Formula  Space group  Case  Functional  Remark  CBM depth below vacuum [eV]
Ba₂InO₃F  P4/nmm  (1 0 0)-oriented surface, 8.3 Å thick  sX-LDA  -  2.5
MgMn₂Cl₆  C2/m  atomically thin sheet, thickness of 2 layers  r²SCAN+rVV10  not the ground state  3.9
Cd₃Se₂Te  Imm2  (0 1 0)-oriented surface, 19.8 Å thick  DFT (PBEsol)  -  4.6
CsHg2GaSe4  I222  (010) surface, 12.4 Å film  DFT-LDA  -  3.8